KNCO (space group R3m) by RPA@r²SCAN -> formation enthalpy -1.05 eV per atom
tetragonal NaZnAs (space group P4/nmm) by DFT (PBEsol) -> formation enthalpy -0.39 eV per atom
orthorhombic Sr₃BaS₄ (space group Cmmm) by MACE-MPA-0 (machine-learned potential) -> formation enthalpy -2.12 eV per atom
ScTiV2P2 (space group I4mm) by r²SCAN+SOC -> formation enthalpy -1.17 eV per atom
trigonal Ag₂InGaO₄ (space group P3̄m1) by WC (remark: doubtful: it includes the strain energy of another functional's geometry) -> formation enthalpy -1.14 eV per atom
cubic NaAg₃ZrSe₄ (space group P4̄3m) by SCAN -> formation enthalpy -0.79 eV per atom
In3AlPAs3 (space group Cm) by PET-OMat-S (machine-learned potential) -> formation enthalpy -0.29 eV per atom
monoclinic Cs₂AcLaSe₃S (space group Pm) by r2SCAN meta-GGA -> formation enthalpy -2.12 eV per atom
monoclinic SnSeS (space group P2/m) by r²SCAN+SOC (remark: doubtful: it includes the strain energy of another functional's geometry) -> formation enthalpy -0.46 eV per atom
tetragonal AgInS₂ by DFT (PBEsol) -> formation enthalpy -0.44 eV per atom
tetragonal Fe₆GaGe (space group P4/mmm) by AM05 (remark: doubtful: it includes the strain energy of another functional's geometry) -> formation enthalpy -0.14 eV per atom
Hg4S2SeTe (space group R3m) by SCAN (remark: doubtful: it includes the strain energy of another functional's geometry) -> formation enthalpy -0.15 eV per atom